DFT results

[r2SCAN with HSE06's shift] a-Si52N22H26 (2.516 g/cc) (remark: a learned potential made the glass; this method failed a lab check: refractive index): refractive index at a wavelength of 633 nm = 2.977
[r2SCAN+rVV10] a-Hf0.55Zr0.25Si0.2O1.263N0.491 (remark: a learned potential made the glass): ρ = 7.392 g cm⁻³, Young's modulus = 136 GPa, avg. CN of cations = 5.69, mean bond length = 2.071 Å, formation energy = -2.95 eV/atom